DFT results

* low quartz (SiO2), oxygen divacancy (V_{O}–V_{O}), net magnetization 1 μB (q = +1), 0 μB (q = 0), metastable geometry for q = 0: DFT-HSE06 (remark: one charge is never the lowest (negative U); such energies were too low in their lab check) vertical transition energy for radiative electron capture, initial charge state +1 1.30 eV, E_opt (vertical), electron photoionization to the conduction band from charge 0 3.94 eV, photon energy of vertical emission on hole capture at charge 0, if radiative 3.88 eV, vertical optical transition energy for hole ionization at q = +1 6.52 eV